Computed values

- monoclinic HfO2 [P21/c], interstitial Rh, charge -1, atom: Hf with 7 O at 2.10 to 2.30 Å and 1 Rh at 2.71 Å, 2.7 Å from the defect: HSE06 ΔSCF on r2SCAN geometries (remark: such values missed their lab check, which had only other elements; the frozen core may make Hf's shifts 10 to 20% too large) core-level Hf 4f binding-energy shift (relative to the perfect crystal) -0.87 eV
- HfSiO4 [I41/amd], N on O's site next to N on O's site, charge 0, atom: Hf with 2 N at 2.06 to 2.23 Å and 6 O at 2.08 to 2.40 Å, 2.1 Å from the defect: HSE06 ΔSCF on r2SCAN geometries (remark: such values missed their lab check, which had only other elements; the frozen core may make Hf's shifts 10 to 20% too large) core-level Hf 4f binding-energy shift (relative to the perfect crystal) -1.00 eV